First-principles data

Calculations on an Al atom (in C6H14AlO2; bonded to 2 O, and to 3 O of the surface) of the adsorbed product of the step O-H* + Al(OiPr)3 → O-Al(OiPr)2* + iPrOH on hydroxyl-covered (0001) face of alpha-Al₂O₃ bearing 15.3 bridged OH groups per square nanometre (surface coverage 0.73 nm⁻²) with r²SCAN ΔSCF on r²SCAN+rVV10 geometries (remark: its lab check passed, but had no case like this; its calibration, in a metal, may not carry over; the product may have lower forms) yield an Al 2p3/2 core-level binding energy (CLBE, from the surface's pre-adsorption vacuum level, aligned to one measured peak) of 77.89 eV.